Task: estimate the r2SCAN+rVV10 with HSE06 band edges result for TmNiSb (110) on CuGaSe₂ (110) (remark: 4f levels left out).
Answer: valence band discontinuity ΔEv (positive if higher in TmNiSb) 0.555 eV and conduction band discontinuity ΔEc (positive if higher in TmNiSb) -0.426 eV

Task: estimate the r2SCAN+rVV10 with HSE06 band edges result for Os(0001) on Sb2O3(100) (valentinite structure).
Answer: Schottky barrier Φn 1.26 eV

Task: estimate the r2SCAN+rVV10 result for MgTiO₃ (0001) covered by Ni (111) (remark: this method failed a lab check: a work of adhesion's change between two substrates).
Answer: work of separation W_sep 0.910 J/m², work of adhesion (limited to the metal's work of cohesion) 0.905 J/m² and Young–Dupré contact angle 129 °

Task: estimate the r2SCAN+rVV10 result for Fm-3m RbCl(100) on P212121 KAs(001).
Answer: work of separation W_sep 0.308 J/m², minimum distance across the interface d_min 2.98 angstrom and interface dipole Δ 0.101 eV

Q: What does HSE06 + SOC give for the junction between Al₀.₈₇₅Ga₀.₁₂₅As₀.₅₆₂₅P₀.₄₃₇₅ and Al₀.₁₈₇₅Ga₀.₈₁₂₅As₀.₁₂₅P₀.₈₇₅ on a (001) GaAs substrate?
A: The conduction band discontinuity ΔEc (positive if higher in Al₀.₁₈₇₅Ga₀.₈₁₂₅As₀.₁₂₅P₀.₈₇₅) is 0.0806 eV, the valence band discontinuity ΔEv (positive if higher in Al₀.₈₇₅Ga₀.₁₂₅As₀.₅₆₂₅P₀.₄₃₇₅) is -0.289 eV, the calculated band gap of Al₀.₈₇₅Ga₀.₁₂₅As₀.₅₆₂₅P₀.₄₃₇₅ is 1.90 eV and the calculated band gap of Al₀.₁₈₇₅Ga₀.₈₁₂₅As₀.₁₂₅P₀.₈₇₅ is 1.69 eV.

Q: What does DFT-r2SCAN give for Cu₂Ba₂O₃ (C2/m)?
A: The W_adh with Pd(001) (DFT, r²SCAN) is 1.00 J/m², the γ_int with Pd(001) (r2SCAN) is 1.13 J/m² and the wetting ratio with the palladium (001) surface calculated using the r²SCAN meta-GGA is 0.29.

Task: estimate the HSE06 + SOC result for the junction between In₀.₉₃₇₅Al₀.₀₆₂₅As₀.₆₈₇₅Sb₀.₃₁₂₅ and GaSb on a (001) GaSb substrate.
Answer: conduction band discontinuity ΔEc (positive if higher in GaSb) 0.738 eV, valence band discontinuity ΔEv (positive if higher in In₀.₉₃₇₅Al₀.₀₆₂₅As₀.₆₈₇₅Sb₀.₃₁₂₅) -0.268 eV, calculated band gap of In₀.₉₃₇₅Al₀.₀₆₂₅As₀.₆₈₇₅Sb₀.₃₁₂₅ 0.119 eV and calculated band gap of GaSb 0.589 eV

Q: What does r2SCAN+rVV10 give for a film of TlI (010) on InVO₄ (112)?
A: The work of separation W_sep is 0.598 J/m², the minimum distance across the interface d_min is 2.53 angstrom and the interface dipole Δ is -1.62 eV.

Task: estimate the r2SCAN+rVV10 result for a film of Nb₂AlC (101̄0) on LiF (100).
Answer: minimum distance across the interface d_min 2.37 angstrom and interface dipole Δ 1.74 eV

Task: estimate the DFT-r2SCAN result for Fe₄MnTi (F4̄3m).
Answer: G-modulus 86 GPa and Young's modulus of elasticity 218 GPa

Q: What does r2SCAN+rVV10 give for a film of FeAs₂ (010) on Si (110), fit 2?
A: The work of separation W_sep is 2.42 J/m², the minimum distance across the interface d_min is 2.36 angstrom and the interface dipole Δ is -0.253 eV.

Task: estimate the DFT-HSE06 result for wurtzite CdTe.
Answer: Nv*K* for holes (HSE06) 0.9, smallest principal hole effective mass (HSE06) 0.53 mₑ, largest principal hole effective mass (HSE06) 0.84 mₑ, minimum vertical separation between the two highest valence bands near the VBM (HSE06) 0.04 eV, assured hole complexity factor calculated with the HSE06 hybrid functional 0.9 and assured hole density-of-states effective mass (HSE06) 0.57 mₑ

Task: estimate the r2SCAN+rVV10 result for a film of Ta₂C (011̄1) on Cu₂CdSiTe₄ (103) (remark: this method failed a lab check: work of separation).
Answer: work of separation W_sep 1.86 J/m²

Task: estimate the r2SCAN+rVV10 result for a film of MgGeO₃ (110) on t-ZrO₂ (001).
Answer: work of separation W_sep 1.46 J/m², minimum distance across the interface d_min 1.89 angstrom and interface dipole Δ -0.00896 eV

Q: What does r2SCAN+rVV10 give for InEu₃O (Pm3̄m)?
A: The interfacial adhesion work W_adh with Mg(0001) at the r²SCAN+rVV10 level is 1.21 J/m² and the Wad/W_coh with Mg(0001) (r²SCAN+rVV10) is 0.856.

Task: estimate the r2SCAN+rVV10 result for a film of NdTe (100) on V₂AlC (0001), fit 2.
Answer: work of separation W_sep 2.34 J/m², minimum distance across the interface d_min 2.68 angstrom and V_CPD -1.89 eV

Task: estimate the r2SCAN+rVV10 result for a film of Ba₂PbO₄ (110) on TiO₂ (110) (P4₂/mnm).
Answer: work of separation W_sep 1.52 J/m², minimum distance across the interface d_min 1.80 angstrom and interface dipole Δ -1.29 eV

Q: What does r2SCAN+rVV10 give for a film of SrZn₂As₂ (101̄1) on Ge (100), fit 2?
A: The minimum distance across the interface d_min is 2.47 angstrom and the interface dipole Δ is -1.04 eV.

Q: What does r2SCAN+rVV10 with HSE06 band edges give for P-3m1 Hf2N2S(01-11) on I-42d CuInSe2(101)?
A: The valence band discontinuity ΔEv (positive if higher in Hf₂N₂S) is -0.281 eV and the conduction band discontinuity ΔEc (positive if higher in Hf₂N₂S) is 0.727 eV.

Task: estimate the r2SCAN+rVV10 result for F-43m CdS(100) on Cmcm Sr3Sn2O7(100).
Answer: work of separation W_sep 0.931 J/m², minimum distance across the interface d_min 2.20 angstrom and interface dipole Δ 1.64 eV

Q: What does r2SCAN+rVV10 with HSE06 band edges give for P42/mnm TiO2(100) on C2/m Ga2O3(100)?
A: The valence band discontinuity ΔEv (positive if higher in TiO₂) is 0.264 eV and the conduction band discontinuity ΔEc (positive if higher in TiO₂) is -0.529 eV.

Task: estimate the r2SCAN+rVV10 result for a film of CaGa₄O₇ (100) on monoclinic Ga₂O₃ (100).
Answer: work of separation W_sep 1.45 J/m², minimum distance across the interface d_min 1.92 angstrom and interface dipole Δ 0.868 eV

Task: estimate the r2SCAN+rVV10 result for corundum-structured In₂O₃ (011̄2) covered by Cu (001) (remark: this method failed a lab check: a work of adhesion's change between two substrates).
Answer: work of separation W_sep 1.79 J/m², work of adhesion (limited to the metal's work of cohesion) 1.79 J/m² and Young–Dupré contact angle 96.4 °

Task: estimate the r2SCAN+rVV10 result for a film of MgSe (100) on Ge (100).
Answer: work of separation W_sep 0.823 J/m², minimum distance across the interface d_min 2.74 angstrom and interface dipole Δ -1.09 eV